r2SCAN + SOC gives KNb4O5F [P4/mmm] (r2SCAN structure) a ballistic-limit conductance per cross-sectional area, current crossing the (001) plane of 0.0757 ×10¹⁵ S/m², a ballistic-limit conductance per cross-sectional area, current crossing the (100) plane of 0.278 ×10¹⁵ S/m², a ballistic-limit conductance per cross-sectional area, current crossing the (110) plane of 0.246 ×10¹⁵ S/m², a ballistic-limit conductance per cross-sectional area, current crossing the (101) plane of 0.249 ×10¹⁵ S/m² and a ballistic-limit conductance per cross-sectional area, current crossing the (111) plane of 0.236 ×10¹⁵ S/m².

LAK predicts that magnesium [I4/mmm] (r2SCAN structure) (remark: in the main functional it relaxed into a higher symmetry; the lattice has imaginary phonons at 295 K in one or more functionals) has a ballistic-limit conductance per cross-sectional area, current crossing the (001) plane of 0.912 ×10¹⁵ S/m², a ballistic-limit conductance per cross-sectional area, current crossing the (100) plane of 0.911 ×10¹⁵ S/m², a ballistic-limit conductance per cross-sectional area, current crossing the (110) plane of 0.913 ×10¹⁵ S/m², a ballistic-limit conductance per cross-sectional area, current crossing the (101) plane of 0.910 ×10¹⁵ S/m² and a ballistic-limit conductance per cross-sectional area, current crossing the (111) plane of 0.912 ×10¹⁵ S/m².

LAK predicts that YMg4Cu [Cmmm] (r2SCAN structure, axes c < a < b) has a ballistic-limit conductance per cross-sectional area, current crossing the (111) plane of 0.468 ×10¹⁵ S/m².

r2SCAN gives NaAuGe [Imm2] (r2SCAN structure, axes a < b < c) a ballistic-limit conductance per cross-sectional area, current crossing the (111) plane of 0.440 ×10¹⁵ S/m².

PBEsol predicts that AuCu3-type ScGa3 (remark: not checked against measurements) has a ballistic-limit conductance per cross-sectional area, current crossing the (001) plane of 0.828 ×10¹⁵ S/m², a ballistic-limit conductance per cross-sectional area, current crossing the (110) plane of 0.827 ×10¹⁵ S/m², a ballistic-limit conductance per cross-sectional area, current crossing the (111) plane of 0.807 ×10¹⁵ S/m² and an orientation-averaged ballistic conductance per unit area of 0.826 ×10¹⁵ S/m².

HSE06 predicts that NaPd3Si2 [Imm2] (r2SCAN structure, axes c < a < b) has a ballistic-limit conductance per cross-sectional area, current crossing the (001) plane of 0.222 ×10¹⁵ S/m², a ballistic-limit conductance per cross-sectional area, current crossing the (100) plane of 0.210 ×10¹⁵ S/m², a ballistic-limit conductance per cross-sectional area, current crossing the (010) plane of 0.247 ×10¹⁵ S/m², a ballistic-limit conductance per cross-sectional area, current crossing the (110) plane of 0.239 ×10¹⁵ S/m², a ballistic-limit conductance per cross-sectional area, current crossing the (101) plane of 0.233 ×10¹⁵ S/m² and a ballistic-limit conductance per cross-sectional area, current crossing the (011) plane of 0.232 ×10¹⁵ S/m².

PBEsol gives molybdenum diphosphide [Cmc2_1] (r2SCAN structure, axes a < c < b) a ballistic-limit conductance per cross-sectional area, current crossing the (001) plane of 0.193 ×10¹⁵ S/m², a ballistic-limit conductance per cross-sectional area, current crossing the (100) plane of 0.177 ×10¹⁵ S/m², a ballistic-limit conductance per cross-sectional area, current crossing the (010) plane of 0.0977 ×10¹⁵ S/m², a ballistic-limit conductance per cross-sectional area, current crossing the (110) plane of 0.173 ×10¹⁵ S/m², a ballistic-limit conductance per cross-sectional area, current crossing the (101) plane of 0.178 ×10¹⁵ S/m² and a ballistic-limit conductance per cross-sectional area, current crossing the (011) plane of 0.187 ×10¹⁵ S/m².

LAK gives h-zirconium ruthenium phosphide (r2SCAN structure) a ballistic-limit conductance per cross-sectional area, current crossing the (0001) plane of 0.725 ×10¹⁵ S/m², a ballistic-limit conductance per cross-sectional area, current crossing the (10-10) plane of 0.289 ×10¹⁵ S/m², a ballistic-limit conductance per cross-sectional area, current crossing the (11-20) plane of 0.287 ×10¹⁵ S/m² and a ballistic-limit conductance per cross-sectional area, current crossing the (10-11) plane of 0.639 ×10¹⁵ S/m².

r2SCAN + SOC gives Ba5Ga5Sn [P-6m2] (r2SCAN structure) a ballistic-limit conductance per cross-sectional area, current crossing the (0001) plane of 0.155 ×10¹⁵ S/m², a ballistic-limit conductance per cross-sectional area, current crossing the (10-10) plane of 0.187 ×10¹⁵ S/m², a ballistic-limit conductance per cross-sectional area, current crossing the (11-20) plane of 0.199 ×10¹⁵ S/m² and a ballistic-limit conductance per cross-sectional area, current crossing the (10-11) plane of 0.196 ×10¹⁵ S/m².

LAK gives hafnium digermanide [Cmcm] (r2SCAN structure, axes c < a < b) a ballistic-limit conductance per cross-sectional area, current crossing the (111) plane of 0.389 ×10¹⁵ S/m².

r2SCAN + SOC gives TaNiB [Cmcm] (r2SCAN structure, axes c < a < b) a ballistic-limit conductance per cross-sectional area, current crossing the (111) plane of 0.501 ×10¹⁵ S/m².

HSE06 gives orthorhombic tungsten ditelluride (r2SCAN structure, axes a < b < c) (remark: without dispersion, so weakly bound layers or chains may lie too far apart; its Fermi surface is small, so slight doping could change this greatly; this method found a gap on its coarse mesh, which may be false) a ballistic-limit conductance per cross-sectional area, current crossing the (111) plane of 0.0274 ×10¹⁵ S/m².

HSE06 predicts that YPtAs [P6_3/mmc] (r2SCAN structure) has a ballistic-limit conductance per cross-sectional area, current crossing the (0001) plane of 0.276 ×10¹⁵ S/m², a ballistic-limit conductance per cross-sectional area, current crossing the (10-10) plane of 0.183 ×10¹⁵ S/m², a ballistic-limit conductance per cross-sectional area, current crossing the (11-20) plane of 0.179 ×10¹⁵ S/m² and a ballistic-limit conductance per cross-sectional area, current crossing the (10-11) plane of 0.194 ×10¹⁵ S/m².

LAK gives orthorhombic tantalum nickel selenide (r2SCAN structure, axes a < b < c) (remark: without dispersion, so weakly bound layers or chains may lie too far apart) a ballistic-limit conductance per cross-sectional area, current crossing the (111) plane of 0.116 ×10¹⁵ S/m².

r2SCAN gives ScAg4 [I4/m] (r2SCAN structure) a ballistic-limit conductance per cross-sectional area, current crossing the (001) plane of 0.442 ×10¹⁵ S/m², a ballistic-limit conductance per cross-sectional area, current crossing the (100) plane of 0.433 ×10¹⁵ S/m², a ballistic-limit conductance per cross-sectional area, current crossing the (110) plane of 0.459 ×10¹⁵ S/m², a ballistic-limit conductance per cross-sectional area, current crossing the (101) plane of 0.471 ×10¹⁵ S/m² and a ballistic-limit conductance per cross-sectional area, current crossing the (111) plane of 0.485 ×10¹⁵ S/m².

PBEsol predicts that B2 MgAg (remark: not checked against measurements) has a ballistic-limit conductance per cross-sectional area, current crossing the (001) plane of 0.806 ×10¹⁵ S/m², a ballistic-limit conductance per cross-sectional area, current crossing the (110) plane of 0.814 ×10¹⁵ S/m², a ballistic-limit conductance per cross-sectional area, current crossing the (111) plane of 0.864 ×10¹⁵ S/m² and an orientation-averaged ballistic conductance per unit area of 0.826 ×10¹⁵ S/m².